Simulation summary

When Ba2MgZn3Sn4 in P-4m2 is calculated with r2SCAN meta-GGA (remark: metallic, and in good metals electrons carry most of the heat), the ratio of bulk modulus to shear modulus is 1.58, the longitudinal wave velocity is 3.82 km/s, the transverse sound velocity is 2.24 km/s, the Debye-averaged speed of sound is 2.49 km/s, the Debye temperature is 248 K and the minimum phonon thermal conductivity is 0.52 W/(m K).
When KV4O8 in C2/m is calculated with r2SCAN+U, the ratio of bulk modulus to shear modulus is 2.59, the longitudinal wave velocity is 7.23 km/s, the transverse sound velocity is 3.65 km/s, the Debye-averaged speed of sound is 4.09 km/s, the Debye temperature is 544 K and the minimum phonon thermal conductivity is 1.6 W/(m K).